DFT results

We ran r2SCAN+rVV10 on hexagonal Rb2BaAu3Sb3 (P63/mcm, No. 193) and found that its calculated bandgap is 0.00 eV.

We ran HSE06 hybrid DFT on rhombohedral CsSnF3 (R3m, No. 160) and found that its calculated bandgap is 4.26 eV.